Simulation summary

Cs2PtTeO6 in P-3m1 by PET-OMAD-S (machine-learned potential) → modulus of rigidity (Hill average) 14.68 GPa, isotropic Young's modulus in the Voigt–Reuss–Hill (VRH) scheme 38.38 GPa, elastic tensor component C11 37.13 GPa, elastic tensor component C12 14.56 GPa, elastic tensor component C13 6.80 GPa, elastic tensor component C33 247.9 GPa
Ba2GaSb2 in No. 36 by r2SCAN → mass density 5.047 g/cm³, average distance from each atom to its closest neighbor 3.065 Å, lattice parameter a 4.807 Å, lattice parameter b 17.48 Å, unit-cell parameter c 9.209 Å, average distance from the Sb site to the atoms in its nearest-neighbour shell 3.312 Å
LaZnGe in No. 194 by HSE06 → elastic tensor component C33 116.2 GPa, elastic tensor component C44 58.13 GPa, VRH Poisson's ratio 0.192, speed of sound (longitudinal, polycrystalline) 4.821 km/s, shear sound speed (polycrystalline) 2.977 km/s, Debye temperature derived from elastic moduli 342.5 K
AgPdAu2In in No. 156, keeping the CoPdAu2In lattice by LDA → D(E) averaged from about 0.4 eV below to about 0.4 eV above E_F 0.323 states/eV per atom
Au3Cu7 in C2/m, +1.2% uniaxial strain along [100] by PBEsol → D(E) averaged from about 0.2 eV below to about 0.2 eV above E_F 0.287 states/eV per atom, E_strained − E_unstrained 0.807 meV atom⁻¹, uniaxial stress σ (positive in tension) 1.503 GPa
Na2NiO2 in Immm, -1.5% biaxial strain in the (100) plane by r2SCAN (remark: doubtful) → directionally averaged hole effective mass (harmonic mean) 3.424 mₑ, E_strained − E_unstrained 3.326 meV atom⁻¹
CdPbCu4O6 in No. 25 by PBEsol+DMFT → maximum dynamically screened moment of a d shell in the paramagnetic state 0.816 μ_B, maximum instantaneous local moment of a d shell 0.933 μ_B
CuAl2S3I in Cm by r2SCAN → theoretical band gap 1.98 eV